Simulation summary

Crystal, Symmetry, System, experiment, Functional, Result
ZrVSi2, Pmmm, on the lattice of ZrHfSi2, -, PBEsol, electronic density of states near the Fermi level (within about 0.2 eV) 0.834 states/eV per atom; average vF 3.454 10⁵ m/s
ordered NbTe1.5Se0.5, P3m1, -, -, PBE, electronic density of states near the Fermi level (within about 0.2 eV) 0.842 states/eV per atom
ZrTaNb2N4, P-6m2, -3% uniaxial strain along [0001], -, PBEsol, electronic density of states near the Fermi level (within about 0.2 eV) 0.251 states/eV per atom; elastic strain energy 18.71 meV/atom; axial stress under uniaxial loading (tensile positive) -17.76 GPa
TaWSe2S2, -, two-dimensional (2D) nanosheet, -, PBEsol, electronic density of states near the Fermi level (within about 0.2 eV) 0.506 states/eV per atom
AuInTe2, R3m, -, -, PW91, electronic density of states near the Fermi level (within about 0.2 eV) 0.240 states/eV per atom; average vF 3.980 10⁵ m/s
PtPdSi, P-62m, -, -, PBEsol, electronic density of states near the Fermi level (within about 0.2 eV) 0.189 states/eV per atom
Pt3PdGeSi3, Pm, +3% biaxial strain in the (010) plane, -, revPBE, electronic density of states near the Fermi level (within about 0.2 eV) 0.280 states/eV per atom
Al2NP, R-3m, -, -, PBE+D3(BJ), electronic density of states near the Fermi level (within about 0.2 eV) 0.204 states/eV per atom; average vF 8.297 10⁵ m/s
dhcp Al, -, -, "Al (Fm-3m): Young's modulus = 70 GPa (bulk), Poisson's ratio = 0.33 (>99.5% pure); Al (fcc, Fm-3m): shear modulus = 26.2 GPa (99.996 mass% purity), longitudinal speed of sound = 6360 m/s, or 6.36 km/s (293 K)", PBEsol, electronic density of states near the Fermi level (within about 0.2 eV) 0.402 states/eV per atom; Hill shear modulus 29.94 GPa; modulus of elasticity (Hill average) 80.03 GPa; total energy with respect to the face-centered cubic phase 16.84 meV/atom; Poisson's ratio (Hill) 0.337; longitudinal sound velocity vl (polycrystalline) 6.650 km s⁻¹
Pb3Si5, Amm2, +1.2% shear strain between [001] and [010], -, AM05, electronic density of states near the Fermi level (within about 0.2 eV) 0.285 states/eV per atom; elastic strain energy 0.233 meV/atom; shear stress 0.242 GPa
SnReS4, P3m1, at 1.5 GPa, -, LDA (VWN), electronic density of states near the Fermi level (within about 0.2 eV) 0.540 states/eV per atom; electron spin polarization in an energy window around EF 46.63 %; maximum local spin moment 0.518 μB
NbRuMo2, Fm-3m, -, -, r2SCAN, electronic density of states near the Fermi level (within about 0.2 eV) 1.100 states/eV per atom
Ti3InN4, Pm-3m, -, -, r2SCAN, electronic density of states near the Fermi level (within about 0.2 eV) 0.463 states/eV per atom
Ti3Cr2N5, C2/m, +0.8% biaxial strain in the (010) plane, -, PBE, electronic density of states near the Fermi level (within about 0.2 eV) 0.378 states/eV per atom; electron spin polarization in an energy window around EF -9.78 %; maximum local spin moment 2.417 μB
Ga2AlN2Sb, P3m1, -, -, LAK, electronic density of states near the Fermi level (within about 0.2 eV) 0.174 states/eV per atom
NbTi3Si2Ge2, Pmmm, -, -, LDA, electronic density of states near the Fermi level (within about 0.2 eV) 0.606 states/eV per atom